DFT results

At the transition-state theory on ωB97M-V//r2SCAN+rVV10 level, the reaction C-H* + RuO4 → C-(RuO4·H)* on methylated amorphous SiO2 with 2.8 × 10¹⁴ Si-CH3/cm² and 1.4 × 10¹⁴ OH/cm² (SiOCH model) (1.45 nm² cell, gas at 10 Pa) (remark: r2SCAN+rVV10 missed its lab check on sticking probabilities; a lower, reacted state exists; its electronic state is in doubt; one patch of a glass that a learned potential made; the slab may have a lower form) shows an activation energy of the reaction from the adsorbed state, from the local Arrhenius slope at 250 °C of 1.26 eV, a log k (base 10, k in s⁻¹) for the surface reaction from the adsorbed state at 250 °C of -0.7, a decadic logarithm of the reverse reaction rate constant, k in s⁻¹, at 250 °C of -17.8 and a log10 of the reactive sticking probability at 250 °C of -11.5.
According to transition-state theory on rev-vdW-DF2//r2SCAN+rVV10, the reaction HfCp(NMe2)3 → C11H22HfN3* + H* (by C-H scission; HfCp(NMe2)3 = (cyclopentadienyl)tris(dimethylamido)hafnium) at a full inhibitor layer of pyridine (bound by pyridine → C5H4N* + ½ H2; 4.7 per nm²), less one molecule per cell, on bare W(110) (1.48 nm² cell, gas at 10 Pa) (remark: not checked against measurements; the inhibitors move aside, over an unknown barrier; with estimated vibrations) has an activation energy of the reaction from the adsorbed state, from the local Arrhenius slope at 250 °C of 1.25 eV, a log k (base 10, k in s⁻¹) for the surface reaction from the adsorbed state at 250 °C of -3.8 and a log10 of the reactive sticking probability at 250 °C of -14.8.
At the transition-state theory on rev-vdW-DF2//r2SCAN+rVV10 level, the reaction Ru(PhEt)(Et-chd) → Ru(PhEt)* + Et-chd* (Ru(PhEt)(Et-chd) = (1-ethyl-1,4-cyclohexadiene)(ethylbenzene)ruthenium) at a full inhibitor layer of pyridine (bound by pyridine → C5H4N* + ½ H2; 4.5 per nm²), less one molecule per cell, on bare TiN(100) surface (1.78 nm² cell, gas at 10 Pa) (remark: not checked against measurements; from a constrained structure, not a true saddle; its electronic state is in doubt; with estimated vibrations) shows an activation energy of the reaction from the adsorbed state, from the local Arrhenius slope at 250 °C of 4.62 eV and a log k (base 10, k in s⁻¹) for the surface reaction from the adsorbed state at 250 °C of -30.6.
At the transition-state theory on HSE06-D3(BJ)//r2SCAN+rVV10 level, the reaction NH2* + benzotriazole → C6H4N3* + NH3 on amorphous Si3N4 with 4.3 NH2 and 4.3 NH per nm² (1.16 nm² cell, gas at 10 Pa) (remark: r2SCAN+rVV10 missed its lab check on sticking probabilities; its edge-sharing tetrahedra may be unusually reactive; one patch of a glass that a learned potential made; the saddle may be that of another motion; the slab has a lower form) shows an activation energy of the reaction from the adsorbed state, from the local Arrhenius slope at 250 °C of 1.26 eV, a log k (base 10, k in s⁻¹) for the surface reaction from the adsorbed state at 250 °C of 0.8, a decadic logarithm of the reverse reaction rate constant, k in s⁻¹, at 250 °C of 3.8 and a log10 of the reactive sticking probability at 250 °C of -6.2.